Simulation summary

We ran DFT (r2SCAN) on monoclinic BaYCuO3 [C2/m] and found that its magnetization M is 0.0 μ_B/atom.